DFT results

| crystal | symmetry | case | functional | remark | calculated energy gap [eV] | measured |
|---|---|---|---|---|---|---|
| Ba2MgP2 | Cmc21 | - | AK13 | - | 2.1 | - |
| AsCd2Ge2P3 | C2, #5 | - | r2SCAN meta-GGA | - | 0.9 | - |
| Al3Hf | Pm-3m, #221 | at p = 12 GPa | HISS | - | 0.0 | Al3Hf (I4/mmm) at ambient pressure: band gap = 0 eV (metallic, no gap) |
| K2O4RbRe | I-4, #82 | (001) biaxial strain, ε = -1.6% | r2SCAN+rVV10 | - | 2.5 | - |
| Nb2O6Pb | C2/m, #12 | (001) biaxial strain, ε = -3% | HSE06 hybrid DFT | - | 4.0 | - |
| B4HfW3 | Pmm2, #25 | - | rev-vdW-DF2 | - | 0.0 | - |
| rhombohedral KNbO3 | - | under uniaxial strain of -0.75% in the [1-100] direction | HSEsol | - | 3.4 | - |
| Br4ClILa2 | Amm2, #38 | strained +1.2% in shear between [010] and [100] | M05 | - | 4.4 | - |
| Al2MgSrZn | Imm2, #44 | - | DFT-LDA | - | 0.0 | - |
| AgAu3Cu2 | P4/mmm, #123 | - | HISS+SOC | doubtful: it relaxed to a cell whose proportions differ from the given one's by over 8% | 0.0 | - |
| Sc3NiCu2 | Cmmm | +3% biaxial strain in the (001) plane | HSE06 hybrid DFT | - | 0.0 | - |
| Ca4S6ScY | C2/m, #12 | - | BEEF-vdW | - | 0.0 | - |
| B2GaP3 | P3m1, #156 | (0001) biaxial strain, ε = +1.6% | HSE06 hybrid DFT | - | 1.0 | - |
| MgO3Si | Ibam, #72 | - | PBEsol+U | - | 4.4 | MgO3Si (enstatite, Pbca): band gap = 8.8 eV (300 K, normal-incidence specular reflectance) |
| AlBGaP3 | P3m1, #156 | at p = 8 GPa | B1WC | - | 1.5 | - |
| AlB6N4P3 | R3m, #160 | (0001) biaxial strain, ε = +1.5% | GFN1-xTB (tight binding) | doubtful: the gap is so narrow that the bands may be crossed or inverted | 0.1 | - |